Simulation summary

| Crystal | Symmetry | Theory | Formation energy per atom [eV/atom] |
|---|---|---|---|
| BiCuSCl<sub>2</sub> | Cmcm | r2SCAN+D4 | -0.77 |